First-principles data

PBE gives In_Bi in tetragonal Au4BiPb (I-4m2) (biaxial ε_∥ = -0.8% on (001), doping level 1/4) a DOS near E_F (about ±0.4 eV) of 0.324 states/eV per atom.